Simulation summary

| compound | space group | system | theory | result |
|---|---|---|---|---|
| ZrO<sub>2</sub> | Pca2<sub>1</sub> | La<sub>Zr</sub> defect | r2SCAN with HSE06 band edges | emission FWHM at 300 K for electron capture in charge state 0 0.73 eV |
| MgTa2N4 | Cmcm | (130) surface, ending in N over Mg, from the bulk band edges | HSE | conduction band minimum below the vacuum level 3.96 eV |